Simulation summary

- HfNbO4 (P21/c): GGA-PBEsol formation energy per atom -3.07 eV atom⁻¹
- NbTiCN (R3m): GGA-PBEsol formation energy per atom -1.22 eV atom⁻¹
- Nb<sub>2</sub>O<sub>5</sub> (C2/m): GGA-PBE formation energy per atom -2.60 eV atom⁻¹; vs measured: Nb2O5 (phase not stated): formation enthalpy -1900 kJ/mol (298 K)
- MgSiO<sub>3</sub> (Cm): GGA-PBEsol formation energy per atom -2.59 eV atom⁻¹; vs measured: MgSiO3 (enstatite, Pbca): formation enthalpy -1548.9 kJ/mol, or -3.2107 eV/atom (298 K)
- Al<sub>4</sub>Ga<sub>3</sub>As<sub>7</sub> (R3m), R3m-ordered, unlike-pair fraction 29%: PET-OMAD-S+D3(BJ) (machine-learned potential) formation energy per atom -0.32 eV atom⁻¹
- ordered NbAs<sub>0.75</sub>P<sub>0.25</sub> (P1), P1-ordered, unlike-pair fraction 50%: SevenNet-0 (machine-learned potential) formation energy per atom -0.69 eV atom⁻¹
- Co<sub>12</sub>MoNb<sub>3</sub> (P4/mmm): GGA-PBE formation energy per atom -0.14 eV atom⁻¹
- NbAlO<sub>4</sub> (P-4m2): GGA-PBE (remark: doubtful: it includes the strain energy of another functional's geometry) formation energy per atom -2.61 eV atom⁻¹
- GeSiO4 (P-6m2): r2SCAN meta-GGA formation energy per atom -2.34 eV atom⁻¹
- WVGe<sub>4</sub> (Pmc2<sub>1</sub>): GGA-PBEsol formation energy per atom -0.13 eV atom⁻¹
- ZnSn<sub>3</sub>O<sub>4</sub> (R3m): DFT-LDA formation energy per atom -1.37 eV atom⁻¹
- Zn4SeTe3 (P-4m2): rSCAN (remark: doubtful: it includes the strain energy of another functional's geometry) formation energy per atom -0.62 eV atom⁻¹
- Ti<sub>2</sub>NbSi<sub>2</sub>Ge (P2/m): WC (remark: doubtful: it includes the strain energy of another functional's geometry) formation energy per atom -0.50 eV atom⁻¹
- CoIrRuTa (Pmmm): r2SCAN meta-GGA (remark: doubtful: it includes the strain energy of another functional's geometry) formation energy per atom -0.35 eV atom⁻¹
- Ni<sub>6</sub>CoPd (P4/mmm): PET-OMat-S (machine-learned potential) formation energy per atom 0.01 eV atom⁻¹
- beta-SbO<sub>2</sub>: WC (remark: doubtful: it includes the strain energy of another functional's geometry) formation energy per atom -1.43 eV atom⁻¹; vs measured: Sb2O4 (phase not stated): formation enthalpy -895 kJ/mol (298 K)